Calculated properties

At the DD-PBE0 on HSE06 geometries level, a Ta substitutional on Zr complexed with the O self-interstitial in monoclinic zirconia (charge 0, spin 1/2, about C1 symmetry, nucleus: O with 1 O at 2.03 Å and 3 Zr at 2.10 to 2.21 Å, 2.03 Å from the atom with the most spin) (remark: this charge is never the stable one) shows an isotropic ¹⁷O hyperfine constant A_iso of -48.0 MHz, a ¹⁷O anisotropic hfi parameter (A∥ − a)/2 of -67.2 MHz, a ¹⁷O quadrupolar coupling constant C_Q of -4.30 MHz and a net spin within the atom's Voronoi cell of 0.401 electrons.

According to DD-PBE0 on HSE06 geometries, a Zr substitutional on Hf complexed with a Zr substitutional on Hf in ferroelectric orthorhombic hafnium oxide (charge -1, spin 1/2, about C1 symmetry, nucleus: O with 2 Hf at 2.11 to 2.12 Å and 2 Zr at 2.20 to 2.26 Å, 2.2 Å from the atom with the most spin) (remark: the electron may be partly the host's own) has an isotropic ¹⁷O hyperfine constant A_iso of -5.62 MHz, a ¹⁷O anisotropic hfi parameter (A∥ − a)/2 of -6.10 MHz, a ¹⁷O quadrupolar coupling constant C_Q of 1.23 MHz and a net spin within the atom's Voronoi cell of 0.077 electrons.

According to DD-PBE0 on HSE06 geometries, a La substitutional on Al complexed with a Zn substitutional on Al in alpha-alumina in #167 (charge 0, spin 1/2, about C1 symmetry, nucleus: O with 3 Al at 1.85 to 1.97 Å, with the most spin) has an isotropic ¹⁷O hyperfine constant A_iso of -71.4 MHz, a ¹⁷O anisotropic hfi parameter (A∥ − a)/2 of -95.6 MHz, a ¹⁷O quadrupolar coupling constant C_Q of -9.12 MHz and a net spin within the atom's Voronoi cell of 0.583 electrons.